Relaxed structures from a DFT study of the aqueous cleavage of the Si-N bond of Si(OH)3-NHSi(OH)3 (a cluster model of silicon nitride) by HF; 3 further explicit waters

They can include metastable forms and fragments. Learned potentials proposed many of the starting structures.

The reactants' complex (1 F, 14 H, 1 N, 9 O and 2 Si atoms, singlet), relaxed in B3LYP-D4 in a continuum of water:
27
pbc="F F F"
O -0.549 1.172 2.856
Si -0.972 1.688 1.361
O -2.223 2.748 1.444
O 0.232 2.569 0.666
N -1.291 0.322 0.382
Si -1.067 -1.352 0.629
O -2.404 -2.08 0.019
O 0.272 -2.027 -0.041
O -0.877 -1.515 2.255
F 0.267 -2.006 -2.691
O 0.363 0.35 -2.997
O 1.931 1.362 -1.167
O 2.705 -0.76 0.412
H -0.565 0.2 2.979
H -3.031 2.473 1.903
H 0.366 3.493 0.926
H -1.688 0.552 -0.532
H -2.373 -3.029 -0.174
H 0.292 -2.114 -1.026
H -0.389 -2.273 2.611
H 0.321 -0.96 -2.856
H 0.732 0.588 -3.862
H 0.981 0.752 -2.3
H 2.286 0.61 -0.632
H 1.358 1.854 -0.539
H 1.892 -1.3 0.29
H 3.429 -1.314 0.085
